{"compound": "Ba2PtO2", "space_group": "I4/mmm, No. 139", "method": "r2SCAN", "r2SCAN electronic dielectric constant": 6.81}
{"compound": "SrCuTeF", "space_group": "P4/nmm", "method": "r2SCAN", "r2SCAN electronic dielectric constant": 6.04}